MACE-MPA-0 (machine-learned potential) run on ScIn3Al4N8 in P3m1, trigonal, substitutional Ge on the In site (site 3 of 3), 1 of 9 replaced finished: energy of substitution = -1.24 eV
r2SCAN+rVV10 run on NbW2S3Te3 in Cm, monoclinic, 2D sheet, 1-layer-thick film (remark: doubtful) finished: E_vac − EF = 5.03 eV
revTPSS run on Sn3SeTe2 in P-3m1, (11-20) surface, 4.4 Å film finished: electron affinity = 3.64 eV
PET-OMat-S (machine-learned potential) run on La2PAs in R-3m finished: average volume per atom = 28.7 A^3/atom